reaction Ru(CH3NC(CH3)NCH2)(Me-amd)* → Ru(Me-amd)* + CH3NC(CH3)NCH2* on Ru/Si-terminated CsCl-type RuSi(110), Me-amd: N,N'-dimethylacetamidinate
functional: harmonic transition-state theory on rev-vdW-DF2
remark: this method missed its lab check on barriers; no saddle, and the path may rise further
log10 of the forward rate coefficient in s⁻¹ at 200 °C: 2.4
log10 of the forward rate coefficient in s⁻¹ at 300 °C: 4.2
log10 of the forward rate coefficient in s⁻¹ at 400 °C: 5.4
log10 of the reverse rate constant in s⁻¹ at 300 °C, per site at unit coverages: 7.0

gas-phase ion-pair formation e⁻ + Ru(allyl)I(CO)2 → Ru(allyl)I(CO)⁻ + CO⁺ + e⁻
functional: r2SCAN-D4//ωB97X-D3(BJ)
remark: not checked against measurements
0 K thermochemical limit for the reaction: 13.52 eV